{"formula": "triclinic Ge2SnTe4", "sg": "#2", "xc": "HSE06", "density of electronic states g(E) within roughly 0.4 eV on either side of the Fermi level [states/eV per atom]": 0.316}
{"formula": "tetragonal NiPd9V2", "sg": "#123", "xc": "r²SCAN+rVV10", "density of electronic states g(E) within roughly 0.4 eV on either side of the Fermi level [states/eV per atom]": 0.967, "near-EF spin polarization [%]": 21.18, "highest spin magnetic moment among all atomic sites [Bohr magnetons]": 1.537}